First-principles data

Calculations on AuAg4 [I4/m] (at 10 GPa) with r²SCAN yield a relative change in volume ΔV/V$_0$ of -6.974 %.
Calculations on 1T-NbTe2 [P-3m1] (at 1 GPa) with r2SCAN+D3(BJ) yield a relative change in volume ΔV/V$_0$ of -2.766 %.
Calculations on GaMoO$_4$F [P4/nmm, no. 129] (pressure: 12 GPa) with HSE yield a relative change in volume ΔV/V$_0$ of -8.973 %.
Calculations on HfSeTe [P3m1, no. 156] (pressure: 4.5 GPa) with r2SCAN+rVV10 yield a relative change in volume ΔV/V$_0$ of -10.28 %.
With r²SCAN, we obtain for MgZnO$_2$ [P6$_3$mc, no. 186] (pressure: 6 GPa) a relative change in volume ΔV/V$_0$ of -3.845 %.
With r²SCAN, we obtain for CsMg$_4$PAs$_2$ [P4/mmm, no. 123] (pressure: 1.5 GPa) a relative change in volume ΔV/V$_0$ of -4.472 %.
Calculations on AgCd$_2$InS$_4$ [I$\bar{4}$2m, no. 121] (pressure: 1.5 GPa) with HSE yield a relative change in volume ΔV/V$_0$ of -2.428 %.
Calculations on cristobalite-like boron phosphate (pressure: 4 GPa) with r²SCAN yield a relative change in volume ΔV/V$_0$ of -5.967 %.